| crystal | case | functional | remark | result |
|---|---|---|---|---|
| amorphous SiO₂ slab with an areal density of 4.1 OH per nm² | etch step (*O)3Si(OH) + HF(g) + MeOH(g) → (*O)3SiF + CH3OH(g) + H2O(g) (HF replacing OH, with MeOH as the proton's relay), Si site, starting Si-O bonds (Å): 1.59, 1.61, 1.64, 1.65, cell 1.45 nm² | ωB97M-V//r2SCAN+rVV10 with a CCSD(T) cluster correction | r2SCAN+rVV10 missed its lab check on barriers; one patch of a glass that a learned potential made; one site of one small amorphous model; the surface is metastable, as it has a lower form | activation energy Ea, referenced to the adsorbed state 1.04 eV; ΔETS (relative to the separated reactants) -0.25 eV; reverse barrier from the adsorbed products 0.67 eV |
| Si(100)-(2×1), with one H on each dimer atom | reaction SnCl4 → SnCl3* + Cl*, 1.18 nm² cell | HSE06-D3(BJ)//r2SCAN+rVV10 | r2SCAN+rVV10 missed its lab check on barriers | activation energy Ea referenced to the adsorbed state 1.77 eV; saddle-point energy relative to the isolated reactants 1.20 eV |